Calculations on Ba3Ag4Zn4 (Immm) with DFT-r2SCAN yield a σ_abs/V for a small spherical nanoparticle in water at λ = 400–700 nm of 33 μm²/μm³ and a σ_abs/V for a small spherical nanoparticle in water at λ = 700–1350 nm of 4.7 μm²/μm³.
With DFT-r2SCAN, we obtain for La2Pd4Ge3As (P4mm) an ε_2^inter(0.5 eV) of 40, an ε_2^inter(0.75 eV) of 29, an ε_2^inter(1 eV) of 21, an ε_2^inter(1.25 eV) of 14, an ε_2^inter(1.5 eV) of 11 and an ε_2^inter(2 eV) of 11.
Calculations on Sc6C2AsS3 (C2/m) with DFT-r2SCAN yield an ε_2^inter(0.5 eV) of 3.0, an ε_2^inter(0.75 eV) of 0.66, an ε_2^inter(1 eV) of 0.73, an ε_2^inter(1.25 eV) of 1.0, an ε_2^inter(1.5 eV) of 1.2 and an ε_2^inter(2 eV) of 7.9.
With r2SCAN+U shifted to the HSE06 gap, we obtain for Ta2MnO6 (P-31m) a photon energy hν at the 1 per micron onset of direct absorption of 4.46 eV, a computed onset energy in excess of the band gap E_g of 0.25 eV, a photon energy hν at the 10 per micron onset of direct absorption of 4.59 eV, an absorption coefficient at 589 nm from direct transitions of 0.00 per μm and a photovoltaic efficiency limit of a 0.5 μm film from direct optical transitions of 0.0 %.